Calculated properties

crystal & space group & method & result \\
\hline
MgPdF6 & R-3 & r²SCAN & ΔHf -2.36 eV atom⁻¹ \\
CsCu3S2 & P-3m1 & r²SCAN & volume per atom 27.3 Å3/atom \\
OsPS & P21/c & HSE06 & theoretical smallest valence-to-conduction band separation at the same k-point 2.08 eV; theoretical band gap including spin-orbit coupling 1.57 eV \\
monoclinic Ag2HgSSe3Si & Cm & DD-r²SCANH with spin-orbit coupling & theoretical energy gap 1.18 eV \\
monoclinic Cd2OTi4 & C2/m & r²SCAN & theoretical density 6.38 g/cm^3; energy above the convex hull of competing phases 100 meV per atom; cohesive energy per atom 4.18 eV atom⁻¹; density of states at the Fermi level 0.63 per eV per atom \\
rhombohedral AlCa2Zn6 & R-3m & r²SCAN+rVV10 & volume per atom 17.8 Å3/atom \\
monoclinic B2Li2O10TeY2 & P2_1/c & r²SCAN & theoretical density 4.32 g/cm^3; energy above the convex hull of competing phases 39 meV per atom; cohesive energy per atom 5.86 eV atom⁻¹ \\
Hf5ZrC6 & C2/m & r²SCAN & theoretical density 11.61 g/cm^3; energy above the convex hull of competing phases 2 meV per atom; cohesive energy per atom 8.00 eV atom⁻¹; density of states at the Fermi level 0.12 per eV per atom \\
Y6GaSe5 & C2/m & r²SCANh & ΔHf -1.89 eV atom⁻¹ \\
triclinic Cu8In7Mg16MoSe32 & P1 & r²SCAN+rVV10 & maximum magnetic moment on an individual atom 1.93 μ_B; μ0M 0.00 T; min(E_non-FM) − EFM -1 meV per magnetic atom \\
cubic CdSe8Zn7 & F-43m & a fit to the RPA's screening (on r²SCAN's bands) & screening wavenumber 1.21 Å⁻¹ \\
spinel MgSc2Te4 & - & HSEsol & magnetic moment per atom 0.00 Bohr magnetons per atom \\